Calculated properties

PBEsol run on pre-perovskite PbTiO3 in I4/m, at 20 GPa finished: electron effective mass = 0.95 electron masses
r²SCAN+D3(BJ) run on C5H4N2O2 in #11, -3% uniaxial strain parallel to [010] (remark: doubtful) finished: electron effective mass = 3.04 electron masses
HSE06+D3 run on CFN in #44, under an applied pressure of 3 GPa finished: electron effective mass = 0.79 electron masses
r²SCAN run on Bi2InS4I in #12, -1.5% isotropic strain within the (001) plane finished: electron effective mass = 0.37 electron masses
TASK run on RbKNaSb in #187 finished: electron effective mass = 0.27 electron masses
PBEsol run on Mg2PbSe2Te in #36 finished: electron effective mass = 0.28 electron masses
PBEsol run on LiTaS3 in Pnma (remark: doubtful: the gap is so narrow that the bands may be inverted) finished: electron effective mass = 0.54 electron masses
PBEsol run on Cs2YScS4 in P-3m1 finished: electron effective mass = 0.53 electron masses